Calculated properties

Crystal, Symmetry, Functional, Result
NiZn₂ intermetallic, No. 63, DFT-r2SCAN, "electrons per atom (filled shells, Ni 3d) 9.1; band centre from the Fermi level (filled shells, Ni 3d) -1.73 eV; electrons per atom (filled shells, Zn 3d) 10; band centre from the Fermi level (filled shells, Zn 3d) -7.68 eV"
indium iridium oxide In₂IrO₆, No. 58, DFT-r2SCAN, "electrons per atom (filled shells, O 2p) 4.8; band centre from the valence band top (filled shells, O 2p) -2.88 eV"
lanthanum iron carbide La₂FeC, No. 71, r2SCAN+rVV10, "electrons per atom (filled shells, C 2p) 3.3; band centre from the Fermi level (filled shells, C 2p) -3.01 eV"
RbBa₂TeO₆, No. 14, DFT-r2SCAN, "electrons per atom (filled shells, Rb 4p) 5.9; band centre from the Fermi level (filled shells, Rb 4p) -9.18 eV; electrons per atom (filled shells, Ba 5p) 5.9; band centre from the Fermi level (filled shells, Ba 5p) -10.70 eV; electrons per atom (filled shells, Te 5s) 0.7; band centre from the Fermi level (filled shells, Te 5s) -8.40 eV"
C₂H₆Cl₃O₂Ta, No. 2, r2SCAN+rVV10, "electrons per atom (filled shells, Ta 5d) 2.6; band centre from the valence band top (filled shells, Ta 5d) -3.32 eV; electrons per atom (filled shells, H 1s) 0.8; band centre from the valence band top (filled shells, H 1s) -5.19 eV; electrons per atom (filled shells, C 2p) 3.0; band centre from the valence band top (filled shells, C 2p) -4.39 eV"
Na₃NiSiO₄(CO₃), No. 11, r2SCAN+U, "electrons per atom (filled shells, Ni 3d) 8.0; band centre from the valence band top (filled shells, Ni 3d) -3.24 eV; electrons per atom (filled shells, Si 3p) 0.9; band centre from the valence band top (filled shells, Si 3p) -3.79 eV; electrons per atom (filled shells, C 2p) 1.4; band centre from the valence band top (filled shells, C 2p) -6.50 eV"
α-dibismuth trimolybdenum dodecaoxide, -, DFT-r2SCAN, "electrons per atom (filled shells, Bi 6s) 1.8; band centre from the valence band top (filled shells, Bi 6s) -7.84 eV; electrons per atom (filled shells, Bi 6p) 1.2; band centre from the valence band top (filled shells, Bi 6p) -3.90 eV; electrons per atom (filled shells, Mo 4d) 3.4; band centre from the valence band top (filled shells, Mo 4d) -4.22 eV"
GeAs₄Se₇, No. 164, r2SCAN+rVV10, "electrons per atom (filled shells, Se 4p) 4.3; band centre from the valence band top (filled shells, Se 4p) -3.13 eV"
Ag3Ni3PtO8, C2/m, r2SCAN+U, "electrons per atom (filled shells, O 2p) 5.0; band centre from the Fermi level (filled shells, O 2p) -3.92 eV"
gadolinium aluminum germanide Gd₂Al₃Ge₄, No. 64, DFT-r2SCAN, "electrons per atom (filled shells, Ge 4s) 1.3; band centre from the Fermi level (filled shells, Ge 4s) -8.90 eV; electrons per atom (filled shells, Ge 4p) 2.9; band centre from the Fermi level (filled shells, Ge 4p) -3.48 eV"
RbOsO4F, C2/m, DFT-r2SCAN, "electrons per atom (filled shells, F 2p) 5.7; band centre from the valence band top (filled shells, F 2p) -0.80 eV"
Sb(SO₄)(OH)·H₂O, No. 14, r2SCAN+rVV10, "electrons per atom (filled shells, S 3p) 1.2; band centre from the valence band top (filled shells, S 3p) -6.28 eV; electrons per atom (filled shells, O 2p) 4.9; band centre from the valence band top (filled shells, O 2p) -3.47 eV"
TlLa(SO4)2, R-3m, DFT-r2SCAN, "electrons per atom (filled shells, La 4f) 0.2; band centre from the valence band top (filled shells, La 4f) -1.93 eV; electrons per atom (filled shells, S 3p) 1.2; band centre from the valence band top (filled shells, S 3p) -5.91 eV; electrons per atom (filled shells, O 2p) 4.8; band centre from the valence band top (filled shells, O 2p) -2.66 eV"
SrBiSbO₆, No. 163, DFT-r2SCAN, "electrons per atom (filled shells, Bi 6s) 1.0; band centre from the valence band top (filled shells, Bi 6s) -8.44 eV; electrons per atom (filled shells, Bi 6p) 1.1; band centre from the valence band top (filled shells, Bi 6p) -3.50 eV; electrons per atom (filled shells, Sb 5s) 0.7; band centre from the valence band top (filled shells, Sb 5s) -7.08 eV"
barium bismuth iodide Ba₆BiI₅, No. 12, r2SCAN+rVV10, "electrons per atom (filled shells, Ba 5p) 6.0; band centre from the Fermi level (filled shells, Ba 5p) -15.17 eV; electrons per atom (filled shells, Bi 6s) 1.8; band centre from the Fermi level (filled shells, Bi 6s) -10.65 eV; electrons per atom (filled shells, Bi 6p) 4.9; band centre from the Fermi level (filled shells, Bi 6p) -2.20 eV"
YbCrF5, C2/c, r2SCAN+U, "electrons per atom (filled shells, F 2p) 5.6; band centre from the Fermi level (filled shells, F 2p) -6.97 eV"
LaRhSn intermetallic, No. 62, DFT-r2SCAN, "electrons per atom (filled shells, Sn 5s) 1.3; band centre from the Fermi level (filled shells, Sn 5s) -7.86 eV; electrons per atom (filled shells, Sn 5p) 2.6; band centre from the Fermi level (filled shells, Sn 5p) -2.86 eV"
ordered BaGa₁.₅Al₂.₅, No. 72, DFT-r2SCAN, "electrons per atom (filled shells, Ba 5p) 5.9; band centre from the Fermi level (filled shells, Ba 5p) -13.69 eV; electrons per atom (filled shells, Ga 4s) 1.1; band centre from the Fermi level (filled shells, Ga 4s) -6.64 eV; electrons per atom (filled shells, Ga 4p) 2.5; band centre from the Fermi level (filled shells, Ga 4p) -2.95 eV"
La₂Mn₂O₃Se₂, No. 139, DFT-r2SCAN, "electrons per atom (filled shells, La 5d) 1.2; band centre from the valence band top (filled shells, La 5d) -3.95 eV; electrons per atom (filled shells, La 4f) 0.2; band centre from the valence band top (filled shells, La 4f) -3.10 eV; electrons per atom (filled shells, Mn 3d) 5.3; band centre from the valence band top (filled shells, Mn 3d) -3.15 eV"
C4H10BrNO, P21/c, r2SCAN+rVV10, "electrons per atom (filled shells, C 2p) 2.8; band centre from the valence band top (filled shells, C 2p) -5.49 eV; electrons per atom (filled shells, H 1s) 0.7; band centre from the valence band top (filled shells, H 1s) -5.68 eV; electrons per atom (filled shells, O 2p) 4.5; band centre from the valence band top (filled shells, O 2p) -3.82 eV"
samarium titanium germanide SmTiGe, No. 129, DFT-r2SCAN, "electrons per atom (filled shells, Sm 5d) 2.2; band centre from the Fermi level (filled shells, Sm 5d) -1.59 eV; electrons per atom (filled shells, Ti 3d) 2.8; band centre from the Fermi level (filled shells, Ti 3d) -1.23 eV; electrons per atom (filled shells, Ge 4s) 1.4; band centre from the Fermi level (filled shells, Ge 4s) -8.38 eV"
Y3CmV4O16, C222, DFT-r2SCAN, "electrons per atom (filled shells, Y 4d) 1.1; band centre from the valence band top (filled shells, Y 4d) -3.33 eV; electrons per atom (filled shells, Cm 6d) 1.1; band centre from the valence band top (filled shells, Cm 6d) -3.37 eV; electrons per atom (filled shells, Cm 5f) 7.1; band centre from the valence band top (filled shells, Cm 5f) -0.41 eV"
Zr₃NiIr₂GaAl₂, No. 38, DFT-r2SCAN, "electrons per atom (filled shells, Ga 4s) 1.2; band centre from the Fermi level (filled shells, Ga 4s) -6.99 eV; electrons per atom (filled shells, Ga 4p) 2.4; band centre from the Fermi level (filled shells, Ga 4p) -3.12 eV; electrons per atom (filled shells, Al 3p) 2.3; band centre from the Fermi level (filled shells, Al 3p) -3.16 eV"
La2Ag3InGa4, P-4m2, DFT-r2SCAN, "electrons per atom (filled shells, In 5s) 1.0; band centre from the Fermi level (filled shells, In 5s) -6.24 eV; electrons per atom (filled shells, In 5p) 2.1; band centre from the Fermi level (filled shells, In 5p) -3.38 eV; electrons per atom (filled shells, Ga 4s) 1.2; band centre from the Fermi level (filled shells, Ga 4s) -6.38 eV"